Simulation summary

According to r2SCAN, an O atom (bonded to 2 Ga and 2 Zn; to 3 Ga and 1 Zn without the defect; 1.51 Å from the defect) at an O vacancy holding one H (charge +1; as H on metal; the missing O was bonded to 1 Ga and 3 Zn; nearest metals Zn at 2.0 Å, Zn at 2.0 Å, Ga at 2.1 Å, Zn at 2.1 Å and Ga at 3.2 Å) in amorphous Ga-Zn oxide (Ga:Zn = 1:1) (remark: not checked against measurements; a learned potential made the glass; without the cell's charged background, about 0.2 eV higher per unit of positive charge; with the core hole its sign may differ) has an O 1s BE shift (initial state only) vs. mean O BE of the defect-free film of 0.21 eV and a defect-induced initial-state shift in the O 1s binding energy of the same atom of 0.09 eV.
According to r²SCAN ΔSCF on r²SCAN+rVV10 geometries, a surface Ir atom (bonded to H and 9 Ir; level with the adsorbate-free surface's top heavy atom; one of 2 alike) beside the adsorbed product of the step C5H5* → C5H4* + H* (earlier: Cp is adsorbed alone) on adsorbate-free Ir(111) (at a coverage of 0.98/nm²) (remark: its lab check passed, but had no case like this; the product may have lower forms) has a BE(Ir 4f7/2) relative to the Fermi edge with single-line experimental calibration of 60.28 eV, an Ir 4f7/2 core-level shift with respect to the substrate line of -0.52 eV, an initial-state contribution to the Ir 4f7/2 core-level shift relative to the substrate peak of -0.54 eV and a ΔBE_final(Ir 4f7/2) vs. substrate peak of 0.02 eV.
According to r²SCAN ΔSCF, the lanthanum–hydrogen complex (La$_\text{Al}$–H$_\text{i}$) in corundum (Al$_{2}$O$_{3}$) (charge +1, atom: O with 1 H at 0.99 Å, 3 Al at 1.93 to 2.15 Å and 1 La at 2.59 Å, 1.0 Å from the defect) (remark: such values missed their lab check) has an O 1s binding energy shift with respect to the pristine bulk of 2.21 eV, an O 1s BE shift due to initial-state effects, relative to the perfect lattice of 2.09 eV and a final-state contribution to the O 1s core-level shift relative to the perfect crystal of 0.12 eV.
According to HSE06 on r²SCAN geometries, an O atom (bonded to 4 Zn; 2.93 Å from the defect) at an O vacancy holding one H (charge +1; as H on metal; the missing O was bonded to 2 In and 2 Zn; nearest metals Zn at 1.9 Å, In at 2.2 Å, In at 2.4 Å, Zn at 2.7 Å and Zn at 3.6 Å) in amorphous indium-zinc oxide (1:5 In:Zn) (remark: such values missed their lab check; a learned potential made the glass) has a ¹⁷O quadrupole coupling constant (C_Q) of 1.74 MHz.
According to LAK + Landauer transport, the bcc W Σ5 (310)[001] symmetrical tilt grain boundary containing Cl (substitutional (W replaced), solute loading 1.26 atoms per nm²) (remark: the same calculation in r2SCAN missed its lab check on pure metals' clean boundaries; may not be converged) has a Δγ$_{GB}$ (specific resistance change from the clean GB) of 0.4 fΩ m², a RA product of 1.69 fΩ m², a mean electron reflection probability of 56.3 % and a ballistic Landauer conductance per unit area of 0.3341 ×10¹⁵ S/m².
According to LDA, gallium and gadolinium co-doped AlN, hexagonal BN-like polymorph with planarity enforced, 12.5% and 12.5% of cation sites respectively (zero pressure, one Al$_{36}$Ga$_{6}$Gd$_{6}$N$_{48}$ SQS) (remark: not checked against measurements) has a relative energy with respect to the wurtzite phase of 226.5 meV per formula unit.
According to r²SCAN ΔSCF, an In atom (neighbours O at 2.02, 2.06, 2.10, 2.16 and 2.28 Å; nearest metal Ga at 3.11 Å; 2.38 Å from the defect) at an O vacancy (charge +2; the missing O was bonded to 1 In and 2 Ga; nearest metals In at 2.4 Å, Ga at 2.5 Å, Ga at 2.6 Å, Ga at 2.8 Å and Ga at 3.2 Å) in amorphous indium-gallium oxide (1:2 In:Ga) (remark: not checked against measurements; a learned potential made the glass; includes a lasting rearrangement of the glass; without the cell's charged background, about 0.2 eV higher per unit of positive charge) has an In 3d core-level binding energy shift relative to the In average in the defect-free film of -0.15 eV.
At the HSE06 level, defect complex of an oxygen vacancy and an added fluorine atom near the a-Al$_{2}$O$_{3}$/a-SiO$_{2}$ heterointerface (in the amorphous SiO$_{2}$, 0.5 Å away from interface 1) (remark: one site in one model; this method missed its lab check) shows a Fermi contact coupling of 27Al at the atom carrying the most spin, charge state 0 of 447.4 MHz.
According to HSE06, W on Hf's site next to a vacancy of Hf in monoclinic HfO2 (P21/c) (net spin 2 μB at charge +2 and 1 μB at charge +1) (remark: the same atoms are lower as another defect; the pair isn't bound at some charges; the host also self-traps holes; from an extrapolated curve; such barriers missed their lab check, and real ones can be far lower) has a classical hole-capture energy barrier from the crossing of the configuration-coordinate curves, initial charge +1 of 0.06 eV and a Marcus-theory energy barrier to hole capture, initial charge +1 of 0.07 eV.
At the transition-state theory with Eckart tunneling on r²SCAN-D4//ωB97X-D3(BJ) level, the protonolysis reaction Hf(CH$_{3}$O)$_{4}$(g) + CH$_{3}$SH(g) → Hf(CH$_{3}$O)$_{3}$(CH$_{3}$S)(g) + CH$_{3}$OH(g) (remark: the same calculation in ωB97M-V missed its lab check on rates) shows a common logarithm of the high-pressure limiting rate coefficient in cm³ molecule⁻¹ s⁻¹ at 100 °C of -15.3, a common logarithm of the high-pressure limiting rate coefficient in cm³ molecule⁻¹ s⁻¹ at 200 °C of -14.8, a common logarithm of the high-pressure limiting rate coefficient in cm³ molecule⁻¹ s⁻¹ at 300 °C of -14.5 and a common logarithm of the high-pressure limiting rate coefficient in cm³ molecule⁻¹ s⁻¹ at 400 °C of -14.4.
According to LC-ωPBE-D3(BJ)/SMD//B3LYP-D4, the breaking of the Si–N bond by an aqueous H$_{2}$PO$_{4}$⁻ ion in a Si(OSiH$_{3}$)$_{3}$-NHSiH$_{3}$ cluster representing silicon oxynitride (3 additional explicit water molecules, 1 M etchant, associative mechanism) (remark: this method missed its lab check) has a Gibbs free energy of the reactant complex relative to the separated reactants at 25 °C of 23.2 kJ mol⁻¹, a Gibbs free energy of the first transition state (Si-O bond formation) relative to the separated reactants at 25 °C of 38.8 kJ mol⁻¹, a ΔG(INT1, adduct) at 25 °C relative to separated reactants of 30.6 kJ mol⁻¹, a ΔG(TS2, 2 H transfers) vs. separated reactants at 25 °C of 56.3 kJ mol⁻¹, a relative free energy at 25 °C of the adduct formed as the second intermediate, with the sum of the isolated reactants set to zero of 7.2 kJ mol⁻¹ and a ΔG(TS3, Si–N cleavage) vs. separated reactants at 25 °C of 19.4 kJ mol⁻¹.
At the HSE06 on r²SCAN geometries level, a Zn atom (bonded to 3 O; to 4 O without the defect; 2.11 Å from the defect) at an O vacancy holding one H (charge -1; as H on metal; the missing O was bonded to 1 Ga and 3 Zn; nearest metals Zn at 1.3 Å, Ga at 1.7 Å, Zn at 2.0 Å, Zn at 2.1 Å and Zn at 3.2 Å) in amorphous gallium-zinc oxide (1:2 Ga:Zn) (remark: such values missed their lab check; a learned potential made the glass; it may ionize in a larger cell; metals trap two of the electrons, and in HSE06 such forms are almost never as stable as charge +1) shows a zinc-67 quadrupolar coupling C_Q of 43.4 MHz.
According to r2SCAN, iodine hopping between interstitial positions in RhSi (Pnma) (at rest I takes a site of Si and pushes that atom out, at the highest saddle for diffusion within the (100) plane, I next to 4 Rh and 6 Si, host Si/Rh displaced off the lattice sites) has an I Bader charge of 0.06 e and an I Bader volume of 20.2 Å^3.
According to PBEsol on r²SCAN geometries, Ba_i in amorphous La$_{2}$O$_{3}$ (E$_{F}$ = E$_{g}$/2 above the VBM) (remark: not checked against measurements; a learned potential made the glass) has a q of the most stable charge state of 2 e.
At the rev-vdW-DF2 level, an ordered monolayer of the thiol C11H24OS (R-SH → RS* + ½ H2, R = 11-hydroxyundecyl) on bare Ni(111) substrate (coverage 3.85 molecules nm⁻², 1 per surface cell) shows a number of gauche torsions along the tails, N$_{g}$ of 0 per cell, an average number of bonds between adsorbate and surface, N$_{b}$ of 3 per molecule and an average S(molecule)–Ni(surface) bond distance of 2.37 Å.
According to HSE06 on r²SCAN geometries, the 18 Ga atoms in amorphous indium-gallium oxide (3:1 In:Ga) (defect-free, melt-quenched sample 6) (remark: such values missed their lab check; a learned potential made the glass) has a ⁷¹Ga C_Q magnitude averaged over all sites of 15.7 MHz, an average magnitude of C_Q(⁷¹Ga) for the 10 Ga atoms bonded to 4 O of 16.3 MHz and an average magnitude of C_Q(⁷¹Ga) for the 6 Ga atoms bonded to 5 O of 15.6 MHz.
According to r²SCAN+rVV10, the reaction O-SbCl2* + H → O-SbCl* + HCl (ligand's removal by a hydrogen atom; following O-H* + SbCl3 → O-SbCl2* + HCl; the grafted Sb is bonded to one O of the surface) on SiO$_{2}$(101) surface (α-cristobalite) bearing 4.9 OH/nm² as single silanols (surface supercell of 1.63 nm²) has a difference in zero-point energy between the transition state and the adsorbed state of 0.01 eV, a zero-point correction to E$_{TS}$, with the separated reactants as the zero of energy of 0.04 eV, a zero-point energy correction to the adsorption energy before reaction of 0.03 eV and a ZPE correction to the reaction energy, separated reactants → separated products of 0.15 eV.
At the r²SCAN on HSE06 geometries level, the aluminum–aluminum complex (Al$_\text{Zr}$–Al$_\text{Zr}$) in baddeleyite (ZrO$_{2}$) (spin-1/2 center with charge -1 and roughly C1 symmetry) (remark: this charge is never the stable one) shows a combined contribution of all aluminum atoms to the net spin magnetisation of -0.01 electrons, a combined contribution of all oxygen atoms to the net spin magnetisation of 1.02 electrons and a combined contribution of all zirconium atoms to the net spin magnetisation of -0.01 electrons.
According to r²SCAN + T-matrix, molybdenum incorporated on the boron sublattice (Mo$_\text{B}$) in zinc-blende BP (F-43m) (q = +1, 2 unpaired spins) (remark: not checked against measurements; leaves out scattering by the defect's spin or reorientation) has a ν$_{res}$, lowest resonant scattering frequency of phonons, sharp or broad, from phase shifts of 3.3 THz.
According to HSE06, oxygen vacancy near the interface of germanium (001) with GeO$_{2}$ (at a depth of 4.1 Å in amorphous GeO$_{2}$ from interface 1, 2-fold coordinated by Ge) (remark: one site in one model) has a M$_{tot}$ (spin) for charge state 0 of 0.00 μ_B and a d(Ge–Ge), shortest across the vacancy in the 0 charge state of 2.50 Å.
At the rev-vdW-DF2//r²SCAN+rVV10 level, O$_{2}$ on the bare (110) surface of rutile GeO$_{2}$ (not dissociated, surface concentration 0.93E14 cm-2) (remark: not checked against measurements; depends on the slab's thickness) shows an adsorption energy, defined as E(adsorbate/surface) − E(surface) − E(free adsorbate) of -0.20 eV.
At the HSE06 level, N on Si's site near the interface of pseudomorphic Si0.75Ge0.25 on Si(001) (2.4 Å into the Si from interface 1, Si coordination 4) (remark: one site in one model; this method missed its lab check) shows a Fermi contact coupling of 29Si at the atom carrying the most spin, charge state 0 of -244.3 MHz.
At the HSE06 ΔSCF on r²SCAN geometries level, an O atom (neighbours Ga at 1.83 Å (which has 3 O), Ga at 1.85 Å (5 O), Ga at 1.89 Å (5 O); 2.56 Å from the defect) at an O vacancy holding two H (charge 0; as two H on metals; the missing O was bonded to 2 Ga and 1 Zn; nearest metals Zn at 1.7 Å, Ga at 1.9 Å, Ga at 2.1 Å, Ga at 3.1 Å and Zn at 3.3 Å) in amorphous indium gallium zinc oxide with an atomic ratio of In:Ga:Zn = 1:2:1 (remark: not checked against measurements; a learned potential made the glass) shows an O 1s core-level binding energy shift relative to the O average in the defect-free film of 0.29 eV.
According to r²SCAN+rVV10, polar o-phase Hf$_{0.5}$Zr$_{0.5}$O$_{2}$ (Pca21, No. 29) with anion-site fractions of 3.12% N and 3.12% F (zero stress, single Hf$_{16}$Zr$_{16}$O$_{60}$N$_{2}$F$_{2}$ SQS, homogeneous polarization switching via Pbcm, O ions crossing the cation planes) (remark: not checked against measurements) has a polarization switching barrier of 150.3 meV per formula unit, an energy of the switched state relative to the initial state, with the dopant sites unchanged of 11.2 meV per formula unit and a P$_{s}$ along c (ΔP/2) of 66.4 μC cm⁻².